amorphous SiO2 surface model (OH coverage = 4.1 nm⁻²), band of the antisymmetric C-H stretch of CH3 bonded to Si (4 modes per cell) at the reacting site before the step O-H* + O-SiMe2(NMe2)* → (O)2SiMe2* + HNMe2 (earlier: SiMe2(NMe2)2 binds at O-H and loses NMe2 as HNMe2), in-plane cell area of 1.5 nm² by DFT-PBEsol (remark: not checked against measurements; one small patch, and a learned potential made the glass; rough, from few k-points) → per-cell infrared absorption intensity summed over x and y in the surface plane 5.0 km/mol
H/Si(001)-(2×1) (fully covered apart from the reacting sites), band of the Si-Ge stretch of GeH3 bonded to Si (mixed with the motion of the slab's own bonds; 2 modes per cell) at the reacting site after the step Ge2H6(g) → GeH3* + GeH3* (at the two atoms of one dimer (bare Si and bare Si)), in-plane cell area of 2.4 nm² by rev-vdW-DF2 (remark: not checked against measurements; the product may have lower forms; less sure, as it couples to atoms that were held) → per-cell infrared absorption intensity for light polarized normal to the surface 0.0 km/mol